Simulation summary

The reaction Hf(OtBu)4 → C16H35HfO4* + H* (by C-H scission; Hf(OtBu)4 = tetrakis(tert-butoxo)hafnium) at a full inhibitor layer of ethanol (bound by EtOH → C2H5O* + ½ H2; 6.7 per nm²), less one molecule per cell, on clean tungsten (110) surface (1.48 nm² cell) was studied in rev-vdW-DF2//r2SCAN+rVV10 (remark: not checked against measurements; the inhibitors move aside, over an unknown barrier; the reference layer relaxed to a lower form), where its ΔEr for forming the adsorbed products from the non-interacting reactants equals 0.69 eV.

Within RPBE//rev-vdW-DF2, the reaction Me-amd* → CH3NC(CH3)NCH2* + H* on Co/Si-terminated CoSi(100) (Me-amd: N,N'-dimethylacetamidinate) (remark: not checked against measurements) is found to have a ΔE of reaction with adsorbates at infinite separation of 0.50 eV.

The reaction BuSH → SBu* + H* (by S-H scission, on the surface's metal atoms; BuSH = butanethiol) on clean TiN(100) (1.16 nm² cell) was studied in r2SCAN+rVV10 (remark: not checked against measurements), where its ΔEr for forming the adsorbed products from the non-interacting reactants equals -1.40 eV.

Within RPBE//rev-vdW-DF2, CH3CN(a) → CH2CN(a) + H(a) on the Co(0001) facet (remark: not checked against measurements) is found to have a ΔE of reaction with adsorbates at infinite separation of 0.56 eV.

The reaction Ru(tmm)(CO)3 → Ru(tmm)(CO)2* + CO (Ru(tmm)(CO)3 = tricarbonyl(trimethylenemethane)ruthenium) on a-Si3N4 (F: 4.3 nm⁻², NH: 4.3 nm⁻²) (1.16 nm² cell) was studied in optB88-vdW//r2SCAN+rVV10 (remark: not checked against measurements; its edge-sharing tetrahedra may be unusually reactive; one patch of a glass that a learned potential made; the slab has a lower form), where its ΔEr for forming the adsorbed products from the non-interacting reactants equals 0.53 eV, its ΔE, separated reactants → separated products equals 0.76 eV and its ΔE_des (gaseous product) equals 0.23 eV.

Within optB88-vdW//rev-vdW-DF2, conversion of the ring species cyclo[C(CH2CH2)CH(O)CHCHCHCH]* to cyclo[C(CHCH2)CH(O)CHCHCHCH]* with release of H* onto Ru(10-15) (remark: not checked against measurements) is found to have a ΔE of reaction with adsorbates at infinite separation of -0.57 eV.

Within rev-vdW-DF2, the reaction step Ta(NH)Cl5(ad) → Ta(HCl)NCl4(ad) over ε-TaN(10-11) with nitrogen termination (remark: this method puts whole depositions too far uphill) is found to have a ΔE of reaction with adsorbates at infinite separation of 1.18 eV.

the reaction CHCHCO* + O* → CCHCO* + OH* on the Rh(111) surface was studied in RPBE//rev-vdW-DF2 (remark: not checked against measurements), where its ΔE of reaction with adsorbates at infinite separation equals 0.31 eV.

Within r2SCAN+rVV10//rev-vdW-DF2, the reaction Mo(EtCp)2* + O* → Mo(cyclo[C(CH2CH2)CHCHCHCH])(EtCp)* + OH* on Mo(110) (remark: this method puts whole depositions too far uphill) is found to have a ΔE of reaction with adsorbates at infinite separation of 0.62 eV.

Within RPBE//rev-vdW-DF2, the reaction Ta(N(CH3)2)5* + H* → Ta(N(CH3)2)4* + HN(CH3)2* on Al-terminated Al3Ta(110) (remark: this method puts whole depositions too far uphill) is found to have a ΔE of reaction with adsorbates at infinite separation of -0.79 eV.

Within RPBE//rev-vdW-DF2, dissociation of adsorbed CHNH2 into CHNH* and H* on Si-terminated NbSi2(10-12) (remark: not checked against measurements; the surface itself rearranges) is found to have a ΔE of reaction with adsorbates at infinite separation of -0.35 eV.

Within r2SCAN+rVV10, the reaction [C2H3O2]* + Ru(chd)(CO)3 → [C2H3O2]Ru(chd)(CO)2* + CO (Ru(chd)(CO)3 = tricarbonyl(1,3-cyclohexadiene)ruthenium) at a full inhibitor layer of acetic acid (bound by AcOH + OH* → C2H3O2* + H2O; 0.7 per nm²) on methylated amorphous SiO2 with 2.8 Si-CH3/nm² and 1.4 OH/nm² (model of SiOCH) (1.45 nm² cell) (remark: not checked against measurements; one patch of a glass that a learned potential made; the slab may have a lower form) is found to have a ΔEr for forming the adsorbed products from the non-interacting reactants of 1.08 eV and a ΔE, separated reactants → separated products of 1.19 eV.

Within PBE0-D3(BJ) on r2SCAN+rVV10 geometries, the reaction Mg-O + H2O → Mg-OH + H-O of one molecule with one Mg-O bond in amorphous MgSiO3 (at one 1.99 Å bond picked as typical, with the attacked Mg bonded to 5 O, and the leaving O to 1 Si and 2 Mg at angles of 121° and 145° to the bond) (remark: the same calculation in r2SCAN+rVV10 missed its lab check on reaction energies; a learned potential made the glass; other bonds change too; the search is unsure in glasses with a metal; the attacked bond doesn't fully break; the product is barely a minimum) is found to have a product-state energy with the free molecule plus empty glass as the zero of energy (negative = more stable) of 0.49 eV.

the reaction AlH(CH3)2F* → Al(CH3)2F* + H* on Al-terminated Al3Ti(110) was studied in rev-vdW-DF2 (remark: this method puts whole depositions too far uphill), where its ΔE of reaction with adsorbates at infinite separation equals -0.05 eV.

The reaction HfCp(NMe2)3 → Hf(C5H5)(NMe2)2* + NMe2* (HfCp(NMe2)3 = (cyclopentadienyl)tris(dimethylamido)hafnium) at a full inhibitor layer of 2,2,6,6-tetramethyl-3,5-heptanedione (enol) (bound by Hthd → C11H19O2* + ½ H2; 1.3 per nm²) on clean copper (111) surface (1.48 nm² cell) was studied in rev-vdW-DF2//r2SCAN+rVV10 (remark: not checked against measurements; the inhibitors move aside, over an unknown barrier), where its ΔEr for forming the adsorbed products from the non-interacting reactants equals 1.38 eV.

The reaction O-H* + O-SiH3* → (O)2SiH2* + H2 (later ligand exchange; following O-H* + SiH3(NiPr2) → O-SiH3* + HNiPr2; the grafted Si is bonded to one O of the surface) on α-phase Al2O3(0001) surface after hydroxylation, with an areal density of bridging OH of 15.3 nm⁻² (1.37 nm² cell) was studied in HSE06-D3(BJ)//r2SCAN+rVV10 (remark: not checked against measurements), where its energy change of reaction, final state = separated products equals -0.23 eV, its ΔE(ads. products), pre-desorption reaction energy equals -0.33 eV and its desorption energy of the volatile product equals 0.10 eV.

Within HSE06-D3(BJ)//r2SCAN+rVV10, the reaction SiH2(g) → SiH2* (addition to dangling bonds; the Si atom bridges the two sites) at the two atoms of the upper terrace's last dimer (bare Si and bare Si) on rebonded SB steps on clean Si(001)-(2×1) (4.73 nm² cell) (remark: not checked against measurements; a structure isn't fully relaxed; the steps were kept buckled, though a level form with spins is lower in some methods) is found to have a reaction energy ΔE, separated reactants → product of -3.69 eV.

Within optB88-vdW//rev-vdW-DF2, the reaction SiOCH(CH2N(CH3)2)(CH3)* → dmap* + Si* on Ni-terminated δ-Ni2Si(100) (axes b < a < c) (dmap: 1-dimethylamino-2-propoxide) (remark: not checked against measurements; the surface itself rearranges) is found to have a ΔE of reaction with adsorbates at infinite separation of 0.19 eV.

Within optB88-vdW//rev-vdW-DF2, the reaction Mo(N(CH3)2)2(NH)* → Mo(HN(CH3)2)(N(CH3)2)N* on Mo/N-terminated β-Mo2N(001) (remark: this method puts whole depositions too far uphill) is found to have a ΔE of reaction with adsorbates at infinite separation of 0.39 eV.

Within HSE06-D3(BJ)//r2SCAN+rVV10, the reaction O-H* + MoCl5 → O-MoCl4* + HCl at a full inhibitor layer of butylphosphonic acid (bound by BuPO3H2 + OH* → PC4H10O3* + H2O; 3.3 per nm²), less one molecule per cell, on amorphous HfO2 with 6.7 OH per nm² (1.19 nm² cell) (remark: not checked against measurements; a product has no bond to the surface, and might desorb; one patch of a glass that a learned potential made) is found to have a ΔEr for forming the adsorbed products from the non-interacting reactants of -2.03 eV.

Within r2SCAN+rVV10//rev-vdW-DF2, the reaction cyclo[CH(SiH)CHCHCHCH]* → cyclo[CH(Si)CHCHCHCH]* + H* on Si-terminated ZrSi2(021) (axes c < a < b) (remark: not checked against measurements) is found to have a ΔE of reaction with adsorbates at infinite separation of -0.47 eV.

Within r2SCAN+rVV10//rev-vdW-DF2, the formation of surface-bound Al(Me-amd) and N(CH3)2 species from adsorbed Al(N(CH3)2)(Me-amd) on the Al/Ni-terminated NiAl(110) facet (Me-amd: N,N'-dimethylacetamidinate) (remark: this method puts whole depositions too far uphill) is found to have a ΔE of reaction with adsorbates at infinite separation of 0.91 eV.

the dissociation of adsorbed SiH3F into adsorbed SiH3 and F on Si/Ti-terminated C54 TiSi2(131) (a < b < c setting) was studied in r2SCAN+rVV10//rev-vdW-DF2 (remark: not checked against measurements), where its ΔE of reaction with adsorbates at infinite separation equals -1.08 eV.

the dissociation of adsorbed AlH(CH3)2 into adsorbed Al(CH3)2 and H on the Al/Rh-terminated RhAl(110) surface was studied in RPBE//rev-vdW-DF2 (remark: this method puts whole depositions too far uphill; a bond is so stretched that an adsorbate may be little more than its pieces), where its ΔE of reaction with adsorbates at infinite separation equals 0.13 eV.